Calculated properties

At the r²SCAN level, the (0 0 1) surface plane of Pd$_3$Ni$_3$Mo$_2$W in Pbcm (no spin) shows a surface energy γ of 2.05 J m-2.
According to r2SCAN+rVV10, the (10$\bar{1}$4) surface plane of Th$_2$CN in R$\bar{3}$m has a surface energy γ of 1.21 J m-2.
At the r2SCAN+rVV10 level, the (10$\bar{1}$2) surface plane of GeTe$_3$ in P$\bar{3}$m1 (remark: perhaps lowered by a distortion) shows a surface energy γ of 0.30 J m-2.
According to r²SCAN, the (2 1 0) surface plane of Zr$_2$LaN$_4$ in Fd$\bar{3}$m has a surface energy γ of 1.23 J m-2.
According to r²SCAN, the (0 0 1) surface plane of HfGe$_2$N$_4$ in P4$_1$22 has a surface energy γ of 1.51 J m-2.
According to r2SCAN+rVV10, the (1 2 0) surface plane of InPb$_5$Cs$_6$Br$_{18}$ in P$\bar{1}$ (remark: perhaps lowered by a distortion) has a surface energy γ of 0.27 J m-2.
According to r²SCAN, the (11$\bar{2}$0) surface plane of Mg$_2$Bi$_2$Ca$_5$TeI$_6$ in P3m1 has a surface energy γ of 0.38 J m-2.
According to r²SCAN, the (1 0 0) surface plane of orthorhombic Mo$_3$Y$_2$O$_{12}$ in Pbcn has a surface energy γ of 0.38 J m-2.